First-principles data

compound  space group  system  theory  result
InGaAl3P5  R3m  -  GGA-PBEsol  volume 21.3 Å³ per atom
BaCu2Si  Pmmn  (100) facet, 4.2 Å film  GAM  work function 2.88 eV
CsK4CuO2Se  P4/mmm  N_O, 1 in 8  r²SCAN  net spin moment of the cell 1 μB; largest spin moment on one atom 0.477 μB
CuSbSnS4  Imma  Hg_Sb, 1 in 4  HSE  density of states within about 0.4 eV of the Fermi level 0.143 states/eV per atom
gurimite (Ba3V2O8)  -  Rb_Ba (6-fold site), 1 in 6  r²SCAN+rVV10  net spin moment of the cell 1 μB; largest spin moment on one atom 0.278 μB
CdNiF4  -  (010) slab, about 10 Å thick ({110} on the underlying tetragonal axes), with Br for the outermost F  GGA-PBEsol  net magnetic moment 0.32 μB per atom
LaRu2Ge2  I4/mmm  (100) surface, 4.3 Å film  r²SCAN+SOC  work function 4.17 eV
In3GaAl3P7  Cm  V_P⁰ (site 1 of 7), 42-atom cell  r²SCAN  theoretical gap between filled and empty levels 0.000 eV; theoretical widest gap near the Fermi level 0.257 eV